Calculated properties

| Compound | Symmetry | System | Method | Result |
|---|---|---|---|---|
| wurtzite silicon carbide | - | biaxial ε_∥ = +1.6%, (11-20) plane | PBEsol | lattice strain Δd/d_0 of the (11-20) planes -0.476 % |
| Ta2W3 | R-3m | - | LDA (VWN) | calculated band gap 0.00 eV |